Formula	Space group	System	Method	Remark	Result
hexagonal Ba1 Ge4 N7 Y1	#186	holes	r2SCAN+SOC	-	maximum power factor per unit relaxation time (PF/τ) at 300 K 19 ×10¹⁰ W/(m K² s); maximum power factor per unit relaxation time (PF/τ) at 600 K 28 ×10¹⁰ W/(m K² s); maximum power factor per unit relaxation time (PF/τ) at 900 K 35 ×10¹⁰ W/(m K² s)
tetragonal Be2 Ge1 P4 Si1	#82	-	r2SCAN	signs depend on the cell's orientation	ionic contribution to the Pockels coefficient r63 0.20 pm/V; ionic contribution to the Pockels coefficient r41 0.30 pm/V; ionic contribution to the Pockels coefficient r51 -0.02 pm/V; ionic contribution to the Pockels coefficient r13 -0.06 pm/V